Calculated properties

[PBE+D3] cadmium monoxide, (001)-oriented slab, thickness: approx. 12 Å (remark: doubtful): work function = 4.91 eV
[r2SCAN] orthorhombic ordered Sn0.25Si0.75(1 0 0) (space group Pmn21), 8.1-Å-thick slab passivated with hydrogen: distance between the film's outermost nuclei other than H = 6.228 Å, shortest distance between two atoms other than H = 2.340 Å
[revPBE] rhombohedral LiInAsCl(11-20) (space group R3m), slab thickness = 8.4 Å: theoretical band gap = 1.44 eV
[PBE+D3] tetragonal ordered Al0.5Ga0.5Sb (space group P-4m2): volume = 29.8 Å³ per atom
[optB88-vdW] trigonal ordered PbS0.5Se0.5(11-20) (space group P3m1), slab thickness = 4.2 Å (remark: doubtful: it includes the strain energy of another functional's geometry): surface energy = 0.40 J/m²
[PET-OMat-S+D3(BJ) (machine-learned potential)] hexagonal MoSeTe (space group P63mc), freestanding sheet, 1 monolayer: cleavage energy = 0.60 J/m²
[PET-OMat-S (machine-learned potential)] alpha-quartz silicon(IV) oxide (space group P3221), germanium substituting for silicon (Ge_Si), 1 of 9 replaced: substitution energy = 3.68 eV
[HSEsol] rhombohedral ordered AlP0.2As0.8 (space group R3m): theoretical band gap = 2.03 eV